Computed values

Ta2RuAl (space group Immm) by MACE-MPA-0 (machine-learned potential) → compression modulus 212 GPa